{"formula": "the aqueous cleavage of the Si-N bond of Si(NH2)2F-NHSiH3 (a cluster model of silicon nitride) by OH⁻ with N(CH3)4⁺", "case": "3 further explicit waters, etchant at 1 mol/L, its parts already together, associative path", "xc": "r2SCAN-D4/SMD//B3LYP-D4", "remark": "this method missed its lab check; in ωB97M-V/SMD it lies below a neighboring minimum, so is no barrier from that side", "Gibbs free energy of TS3 (Si-N bond cleavage) relative to the separated reactants at 25 °C [kJ/mol]": 17.7}
{"formula": "reaction of H₂SO₄ with SiF₃–OSi(OH)₃ (model compound for SiO₂) that cleaves the Si–O linkage in aqueous solution", "case": "3 further explicit waters, etchant at 1 mol/L, its parts already together, associative path", "xc": "PBE0-D3(BJ)/SMD//B3LYP-D4", "remark": "this method missed its lab check; in ωB97M-V/SMD it lies below a neighboring minimum, so is no barrier from that side", "ΔG(TS3, H transfer) vs. separated reactants at 25 °C [kJ/mol]": 50.1}
{"formula": "hydrolytic Si–O cleavage facilitated by aqueous F⁻ in a SiF₃-OSiH₃ cluster representing SiO₂", "case": "3 further explicit waters, etchant at 1 mol/L, associative path", "xc": "DLPNO-CCSD(T)/CBS//B3LYP-D4 plus ωB97M-V/SMD solvation", "remark": "this method missed its lab check; in ωB97M-V/SMD it lies below a neighboring minimum, so is no barrier from that side", "Gibbs free energy change at 25 °C from the separated reactants to the third transition state (2 H transfers) [kJ/mol]": 19.6, "ΔG‡ of TS5 measured from the separated reactants (3 H transfers, 25 °C) [kJ/mol]": 36.2}
{"formula": "the aqueous cleavage of the Si-H bond of SiH(SiH3)2-H (a cluster model of silicon) by OH⁻", "case": "4 further explicit waters, etchant at 1 mol/L, associative path", "xc": "ωB97M-V/C-PCM//B3LYP-D4", "remark": "this method missed its lab check; in ωB97M-V/SMD it lies below a neighboring minimum, so is no barrier from that side", "ΔG(TS3, H transfer) vs. separated reactants at 25 °C [kJ/mol]": 55.1}